La3ScO6 (space group Amm2), (010) face, d_slab = 9.3 Å by DFT-PBEsol -> computed band gap 2.79 eV